Simulation summary

At the r2SCAN with a full core hole level, an O atom (neighbours Ga at 1.79 Å (which has 4 O), Zn at 2.01 Å (5 O), In at 2.06 Å (6 O)) in amorphous InGaZnO$_4$ cooled from the melt at 270 K/ps (defect-free, melt-quenched sample 8, broadened by 1 eV, energy scale aligned to the experimental peak of ZnO) (remark: such values missed their lab check; a learned potential made the glass) shows an O K-edge absorption onset at a cross section of 0.25 Mb of 531.73 eV, an O K-edge XAS centroid (528–548 eV) of 538.62 eV, an oxygen K-edge absorption peak energy (1st of 3 peaks) of 534.2 eV, an energy of the 2nd of 3 maxima in the oxygen K-edge X-ray absorption spectrum of 539.6 eV and an E$_{peak}$ (O K-edge absorption, peak 3 of 3) of 542.3 eV.

At the LAK with a full core hole on r2SCAN geometries level, an O atom (neighbours Ga at 1.86 Å (which has 4 O), Ga at 1.87 Å (4 O), Ga at 1.90 Å (5 O)) in amorphous Ga-Zn mixed oxide with a molar Ga-to-Zn ratio of 2:1 (defect-free, melt-quenched sample 6, broadened by 1 eV, energy scale aligned to the experimental peak of ZnO) (remark: such values missed their lab check; a learned potential made the glass) shows an O K-edge absorption onset at a cross section of 0.25 Mb of 533.08 eV, an O K-edge XAS centroid (528–548 eV) of 538.69 eV, an oxygen K-edge absorption peak energy (1st of 2 peaks) of 534.5 eV and an energy of the 2nd of 2 maxima in the oxygen K-edge X-ray absorption spectrum of 538.0 eV.